gas-phase ligand exchange WO2Cl2 + Al(N(CH3)2)3 → WO2(N(CH3)2)Cl + Al(N(CH3)2)2Cl by ωB97X-D3(BJ) => length of the reacting W–Cl bond in the first reactant 2.25 Å, Mayer bond order (MBO) of the reactive W–Cl bond in the first reactant 1.09, Hirshfeld charge of W in the first reactant 0.78 e, Al–N interatomic distance for the bond undergoing reaction in the second reactant 1.78 Å, MBO of the reacting Al–N bond in reactant 2 1.11, Hirshfeld charge on Al in the second reactant 0.58 e